Relaxed structures from a DFT study of the aqueous equilibrium [Mg(HSO4)(H2O)5]⁺ ⇌ [Mg(SO4)(H2O)5] + H⁺; ligand, in any protonation state: sulfate

They can include metastable forms and fragments. Learned potentials proposed many of the starting structures.

A dissolved species (11 H, 1 Mg, 9 O and 1 S atoms, charge +1, singlet), relaxed in B3LYP-D4 in a continuum of water:
22
pbc="F F F"
Mg -0.071 0.578 0.182
O -1.343 -1.064 0.262
S -1.047 -2.507 0.13
O -2.221 -3.342 0.189
O 0.039 -2.898 1.025
O -0.51 -2.686 -1.364
O 0.996 -0.404 -1.403
O 1.136 -0.402 1.562
O 1.215 2.194 -0.002
O -1.357 1.406 -1.215
O -1.106 1.532 1.7
H 1.318 2.816 0.735
H -1.039 2.061 -1.857
H 2.097 -0.279 1.543
H 1.941 -0.585 -1.256
H -0.722 1.588 2.589
H -1.96 0.824 -1.704
H 2.1 2.088 -0.386
H 0.98 -1.372 1.558
H -1.533 2.389 1.541
H 0.946 0.023 -2.275
H 0.142 -1.96 -1.555

A dissolved species (11 H, 1 Mg, 9 O and 1 S atoms, charge +1, singlet), relaxed in B3LYP-D4 in a continuum of water:
22
pbc="F F F"
Mg -0.146 0.525 -0.254
O 0.035 -1.405 -1.003
S -0.052 -2.709 -0.311
O -1.261 -2.784 0.504
O 0.173 -3.836 -1.181
O 1.191 -2.73 0.693
O -1.197 1.137 -1.931
O 0.941 -0.117 1.484
O -0.286 2.422 0.569
O 1.648 0.96 -1.196
O -1.907 -0.087 0.662
H 1.232 -1.854 1.161
H -2.121 1.421 -1.853
H -0.787 1.737 -2.575
H 0.487 -0.038 2.34
H 1.816 0.287 1.613
H -0.418 3.2 0.004
H 0.301 2.709 1.286
H 2.256 0.235 -1.413
H 2.207 1.689 -0.885
H -1.935 -1.062 0.778
H -2.177 0.299 1.51

A dissolved species with 12 outer waters (35 H, 1 Mg, 21 O and 1 S atoms, charge +1, singlet), relaxed in B3LYP-D4 in a continuum of water:
58
pbc="F F F"
Mg 0.111 -0.456 0.891
O -1.568 -1.724 1.019
S -1.668 -3.188 0.875
O -3.04 -3.647 0.748
O -0.899 -3.881 1.903
O -1.001 -3.524 -0.522
O 0.69 -1.582 -0.813
O 1.08 -1.849 2.151
O 1.828 0.678 0.78
O -1.14 0.764 -0.234
O -0.468 0.706 2.554
H 1.716 1.605 1.08
H -0.787 1.637 -0.548
H 2.035 -2.072 1.963
H 1.654 -1.803 -0.905
H -0.222 0.325 3.431
H -1.689 0.387 -0.964
H 2.419 0.711 -0.01
H 0.604 -2.701 2.22
H -1.432 0.911 2.56
H 0.422 -1.202 -1.696
H -0.254 -2.857 -0.707
O -0.14 -0.575 -3.15
H -1.113 -0.524 -2.971
H -0.033 -1.135 -3.934
O 3.616 -2.448 1.567
H 3.646 -2.247 0.601
H 4.25 -1.839 1.976
O -0.054 3.144 -0.864
H -0.719 3.846 -1.058
H 0.278 3.306 0.045
O 0.54 -0.717 4.64
H 1.314 -0.311 5.059
H 0.894 -1.218 3.871
O 3.349 -1.894 -1.094
H 3.717 -2.435 -1.809
H 3.496 -0.948 -1.347
O -4.248 -2.379 -1.475
H -3.889 -2.865 -0.701
H -4.333 -3.048 -2.171
O 3.361 0.768 -1.482
H 2.662 1.176 -2.069
H 4.131 1.353 -1.515
O -1.965 5.004 -1.537
H -2.753 4.957 -0.972
H -1.68 5.93 -1.477
O 1.317 1.787 -2.869
H 0.757 0.993 -3.02
H 0.843 2.308 -2.182
O -3.018 1.306 1.778
H -2.5 1.215 0.947
H -3.245 2.246 1.835
O -2.665 -0.306 -2.233
H -3.228 -1.08 -1.967
H -3.263 0.32 -2.669
O 0.821 3.05 1.773
H 1.173 3.651 2.446
H 0.288 2.373 2.25
